The (110) surface of BaBi3 in Pm-3m was studied in r²SCAN+rVV10, where its work function equals 3.78 eV.